First-principles data

AgPd₂Zn [#123], Cmmm symmetry prior to relaxation by PET-MAD-S 1.6 (machine-learned potential) → bulk modulus 131 GPa
ordered BeHg₀.₅Zn₀.₅Se₀.₅Te₁.₅ [#25] by PET-OMat-S (machine-learned potential) → bulk modulus 49 GPa
Ti₃Ru₃Si₂Ge [#174] by MACE-MPA-0 (machine-learned potential) (remark: doubtful: it relaxed to a cell whose proportions differ from the given one's by over 8%) → bulk modulus 197 GPa
MgTiAg4 [Cmmm] by hybrid DFT (HSE06) → bulk modulus 98 GPa
TiV₂N [#129] by DFT (PBEsol) → bulk modulus 229 GPa
Sr₂RuZnO₆ [#12] by CHGNet 0.3.0 (machine-learned potential) → bulk modulus 123 GPa
In4PAsSb2 [Amm2], at 1 GPa by DFT (PBEsol) → bulk modulus 55 GPa
BaIrSiO₆ [#149] by SevenNet-l3i5 (machine-learned potential) → bulk modulus 102 GPa
RuGa₂ [#123] by DFT (PBEsol) → bulk modulus 146 GPa
PbCu₃O₄ [#7] by SevenNet-0 (machine-learned potential) (remark: doubtful: it relaxed to a cell whose proportions differ from the given one's by over 8%) → bulk modulus 91 GPa
Sr2Nb3O8 [C2/m] by MACE-MPA-0 (machine-learned potential) → bulk modulus 104 GPa
1T-niobium diselenide by r2SCAN+D3(BJ) → bulk modulus 43 GPa; vs expt.: NbSe2 (P63/mmc): bulk modulus = 41 GPa